{"compound": "In3P2Sb", "space_group": "Imm2", "method": "PET-OMat-S (machine-learned potential)", "formation enthalpy [eV/atom]": -0.16}
{"compound": "half-Heusler ScPtSb", "space_group": "F-43m", "method": "GGA-PBEsol", "cell volume per atom [Å^3/atom]": 20.9}
{"compound": "TaV2B6", "space_group": "R-3m", "method": "rev-vdW-DF2", "average DOS within approximately ±0.4 eV of the Fermi level [states/eV per atom]": 0.431}
{"compound": "Ca2AsBr", "space_group": "R-3m", "system": "cell parameters taken from Ca2AsI", "method": "GGA-PBEsol", "mean nearest-neighbour distance [angstrom]": 3.015, "average Br-site bond length (6 nearest neighbors) [angstrom]": 3.321}